We ran r2SCAN on Ga₃AlN₄ [P3m1] (uniaxial strain ∥ [0001]: +0.8%) and found that its electron effective mass is 0.22 m_e.

When C₆N₆S₃ [P2₁] is calculated with r2SCAN+D3(BJ), the electron effective mass is 1.51 m_e.

When Na2YSbO4 [P2/m] is calculated with HSE06, the electron effective mass is 0.45 m_e.

We ran SCAN+rVV10 on HfPt₂S₃Se₃ [P3m1] and found that its electron effective mass is 0.40 m_e.